Within PBEsol, the (11-20) face of BaNi$_2$Si (space group R-3m) (d$_{slab}$ = 12.0 Å) is found to have a surface energy of 1.14 J/m².
The (100) face of YNi$_2$Sb$_2$ (space group P4/nmm) (d$_{slab}$ = 4.4 Å) was studied in MACE-MPA-0 (machine-learned potential), where its surface energy equals 0.66 J/m².
The (001) surface of Pb2STe (space group C2/m) (21.5 Å film) was studied in r2SCAN, where its surface energy equals 0.30 J/m².
Within r2SCAN, the (110) surface of CaZnP (space group C2/m) (14.9 Å film) is found to have a surface energy of 1.16 J/m².
The (001) face of EuIrSn$_2$ (space group Cmcm) (d$_{slab}$ = 11.2 Å) was studied in HISS (remark: doubtful: it includes the strain energy of another functional's geometry), where its surface energy equals 1.06 J/m².
Within SevenNet-l3i5 (machine-learned potential), the (11-20) face of Zr$_4$ZnGaC$_2$ (space group P-6m2) (d$_{slab}$ = 6.6 Å) is found to have a surface energy of 1.43 J/m².
Within MS0, the (11-20) face of Li$_2$TlAsI$_6$ (space group R-3) (d$_{slab}$ = 10.8 Å) (remark: doubtful: it includes the strain energy of another functional's geometry) is found to have a surface energy of 0.12 J/m².
Within SevenNet-0 (machine-learned potential), the (110) face of CoFe (space group Pm-3m) (d$_{slab}$ = 9.9 Å) is found to have a surface energy of 2.05 J/m².
The (311) face of Mn$_3$Ge (space group Pm-3m) (d$_{slab}$ = 4.3 Å) was studied in optPBE-vdW (remark: doubtful: it includes the strain energy of another functional's geometry), where its surface energy equals 1.84 J/m².
The (10-10) face of Cu$_2$Al (space group P-3m1) (d$_{slab}$ = 10.7 Å) was studied in r2SCAN (remark: doubtful: the cell's symmetry or starting geometry may have kept it from a lower structure), where its surface energy equals 1.75 J/m².
Within HSE06, the (100) face of Ag$_2$GeS$_2$Se (space group Cmc2$_1$) (d$_{slab}$ = 11.8 Å) is found to have a surface energy of 0.14 J/m².
Within PBEsol, the (11-20) face of GaBP$_2$ (space group P3m1) (d$_{slab}$ = 8.7 Å) is found to have a surface energy of 0.49 J/m².
Within LDA, the (001) face of IrRh$_8$ (space group I4/mmm) (d$_{slab}$ = 5.7 Å) (remark: doubtful: it includes the strain energy of another functional's geometry) is found to have a surface energy of 3.17 J/m².
The (100) surface of PtCu3 (space group I4/mmm) (7.4 Å film) was studied in MEAM (force field), where its surface energy equals 1.67 J/m².
The (110) face of Hf$_3$MnIr$_2$ (space group P4/mmm) (d$_{slab}$ = 9.2 Å) was studied in mBEEF (remark: doubtful: it includes the strain energy of another functional's geometry), where its surface energy equals 1.82 J/m².
Within r2SCAN, the (11-20) surface of CaMg5As4 (space group P-3m1) (4.3 Å film) is found to have a surface energy of 0.78 J/m².
Within PBEsol, the (100) surface plane of HoCo2Si2 (space group I4/mmm) (3.8 Å thick layer) is found to have a surface energy of 2.22 J/m².
Within PET-OMat-S (machine-learned potential), the (101) face of LaRu$_2$P$_2$ (space group I4/mmm) (d$_{slab}$ = 7.5 Å) is found to have a surface energy of 1.47 J/m².
Within r2SCAN+D3(BJ)-ATM, the (010) face of CsOsNO$_3$ (space group Pnma) (d$_{slab}$ = 7.3 Å) is found to have a surface energy of 0.19 J/m².
The (11-20) face of Hf$_2$InC (hafnium indium carbide) (space group R3m) (d$_{slab}$ = 6.6 Å) was studied in PBEsol, where its surface energy equals 2.32 J/m².
The (001) face of Nb$_6$Mn$_5$Ru (space group Immm) (d$_{slab}$ = 6.5 Å) was studied in PET-OMat-S (machine-learned potential), where its surface energy equals 2.47 J/m².
The (101) face of Mg$_4$Au$_5$Al (space group P4/mmm) (d$_{slab}$ = 12.7 Å) was studied in r2SCAN+D3(BJ)-ATM (remark: doubtful: it includes the strain energy of another functional's geometry), where its surface energy equals 1.34 J/m².
Within WC, the (11-20) face of BeZn$_3$Se$_4$ (space group R3m) (d$_{slab}$ = 9.7 Å) (remark: doubtful: it includes the strain energy of another functional's geometry) is found to have a surface energy of 0.38 J/m².
Within MACE-MPA-0 (machine-learned potential), the (110) surface of Y3ScIn4 (space group P4/mmm) (7.7 Å film) is found to have a surface energy of 0.88 J/m².